Simulation summary

Calculations on the reaction Si(OH)(OtBu)3 → Si(OH)(OtBu)2* + OtBu* (Si(OH)(OtBu)3 = tris(tert-butoxy)(hydroxy)silane) at a full inhibitor layer of butanethiol (bound by BuSH → C4H9S* + ½ H2; 5.9 per nm²), less one molecule per cell, on bare Mo(110) (1.54 nm² cell, gas at 10 Pa) with transition-state theory on optB88-vdW//r²SCAN+rVV10 (remark: not checked against measurements; a structure isn't fully relaxed; a surface atom is drawn up, over an unknown barrier; from a constrained structure, not a true saddle; the final products' energy is unknown; the inhibitors move aside, over an unknown barrier; with estimated vibrations) yield a log10 of the net rate per site in s⁻¹, ignoring competing reactions (150 °C) of -90.3, a log10 of the net rate per site in s⁻¹, ignoring competing reactions (250 °C) of -73.8 and a log10 of the net rate per site in s⁻¹, ignoring competing reactions (350 °C) of -62.6.
With transition-state theory on optB88-vdW//r²SCAN+rVV10, we obtain for the reaction Ru(tmm)(CO)3 → Ru(tmm)(CO)2* + CO* (Ru(tmm)(CO)3 = tricarbonyl(trimethylenemethane)ruthenium) at a full inhibitor layer of imidazole (bound by imidazole → C3H3N2* + ½ H2; 4.4 per nm²) on bare Ru(0001) (1.57 nm² cell, gas at 10 Pa) (remark: not checked against measurements; a spectator ligand has slipped on or left its metal; the inhibitors move aside, over an unknown barrier; with estimated vibrations) a log10 of the net rate per site in s⁻¹, ignoring competing reactions (150 °C) of -20.3, a log10 of the net rate per site in s⁻¹, ignoring competing reactions (250 °C) of -16.7 and a log10 of the net rate per site in s⁻¹, ignoring competing reactions (350 °C) of -14.2.
With transition-state theory on r²SCAN+rVV10, we obtain for the reaction [C6H5O3P]H* + HfCl4 → [C6H5O3P]HfCl3* + HCl at a full inhibitor layer of phenylphosphonic acid (bound by PhPO3H2 + OH* → PC6H6O3* + H2O; 3.4 per nm²) on amorphous SiO2 with 4.1 OH per nm² (1.45 nm² cell, gas at 10 Pa) (remark: not checked against measurements; a chelated product may be lower; no saddle was found; one patch of a glass that a learned potential made; the products lie above the transition state; the slab has a lower form; with estimated vibrations) a log10 of the net rate per site in s⁻¹, ignoring competing reactions (350 °C) of 1.0.
Calculations on the reaction [C4H9S]* + AlEt3 → Et* + [C4H9S]AlEt2 (AlEt3 = triethylaluminium) at a full inhibitor layer of butanethiol (bound by BuSH → C4H9S* + ½ H2; 6.1 per nm²), less one molecule per cell, on bare W(110) slab (1.48 nm² surface unit cell, gas-phase pressure of 10 Pa) with transition-state theory on r²SCAN+rVV10 (remark: not checked against measurements; from a constrained structure, not a true saddle; the reference layer relaxed to a lower form; the separated products may be too high; with estimated vibrations) yield a log10 of the net rate per site in s⁻¹, ignoring competing reactions (150 °C) of -15.5, a log10 of the net rate per site in s⁻¹, ignoring competing reactions (250 °C) of -11.7 and a log10 of the net rate per site in s⁻¹, ignoring competing reactions (350 °C) of -9.1.
Calculations on the reaction N-H* + Y(MeCp)3 → N-Y(MeCp)2* + MeCpH (Y(MeCp)3 = tris(methylcyclopentadienyl)yttrium) on amorphous Si3N4 with surface densities of 4.3 NH2 and 4.3 NH per nm² (1.16 nm² surface unit cell, gas-phase pressure of 10 Pa) with transition-state theory on ωB97M-V//r²SCAN+rVV10 (remark: r2SCAN+rVV10 missed its lab check on sticking probabilities; its edge-sharing tetrahedra may be unusually reactive; one patch of a glass that a learned potential made; the reference surface relaxed to a lower form; the slab has a lower form) yield a log10 of the net rate per site in s⁻¹, ignoring competing reactions (150 °C) of -2.6, a log10 of the net rate per site in s⁻¹, ignoring competing reactions (250 °C) of -0.3, a log10 of the net rate per site in s⁻¹, ignoring competing reactions (350 °C) of -0.6 and a log10 of the net rate per site in s⁻¹, ignoring competing reactions (450 °C) of -0.8.
With transition-state theory on rev-vdW-DF2//r²SCAN+rVV10, we obtain for the reaction MoCl4* + H2 → MoHCl3* + HCl on disordered RuO2 layer on Ru(0001), with 3.8 OH per nm² (a model of ruthenium's native oxide), carrying the product of MoCl5 → MoCl4* + Cl* (1.57 nm² cell, gas at 10 Pa) (remark: not checked against measurements; a lower path may exist; a structure isn't fully relaxed; its electronic state is in doubt; one patch of a glass that a learned potential made; the precursor's own reaction is doubtful) a log10 of the net rate per site in s⁻¹, ignoring competing reactions (150 °C) of -12.2, a log10 of the net rate per site in s⁻¹, ignoring competing reactions (250 °C) of -8.8, a log10 of the net rate per site in s⁻¹, ignoring competing reactions (350 °C) of -6.6 and a log10 of the net rate per site in s⁻¹, ignoring competing reactions (450 °C) of -5.0.
With transition-state theory on rev-vdW-DF2//r²SCAN+rVV10, we obtain for the reaction MoO2Br2 → MoO2Br* + Br* at a full inhibitor layer of butanethiol (bound by BuSH → C4H9S* + ½ H2; 5.6 per nm²) on bare TiN(100) (1.78 nm² cell, gas at 10 Pa) (remark: not checked against measurements; from a constrained structure, not a true saddle; other bonds change too; the inhibitors move aside, over an unknown barrier; the reference layer relaxed to a lower form; the top is only an upper limit; the top may be a constrained point on the way into the layer; with estimated vibrations) a log10 of the net rate per site in s⁻¹, ignoring competing reactions (250 °C) of -14.8 and a log10 of the net rate per site in s⁻¹, ignoring competing reactions (400 °C) of -11.9.
With transition-state theory on r²SCAN+rVV10, we obtain for the reaction [C2H5O]* + HfCl4 → Cl* + [C2H5O]HfCl3 at a full inhibitor layer of ethanol (bound by EtOH → C2H5O* + ½ H2; 5.4 per nm²), less one molecule per cell, on bare Co(0001) slab (1.47 nm² surface unit cell, gas-phase pressure of 10 Pa) (remark: not checked against measurements; from a constrained structure, not a true saddle; other bonds change too; the reference layer relaxed to a lower form; the top may be a constrained point on the way into the layer; with estimated vibrations) a log10 of the net rate per site in s⁻¹, ignoring competing reactions (150 °C) of -0.3, a log10 of the net rate per site in s⁻¹, ignoring competing reactions (250 °C) of -0.3 and a log10 of the net rate per site in s⁻¹, ignoring competing reactions (350 °C) of -0.2.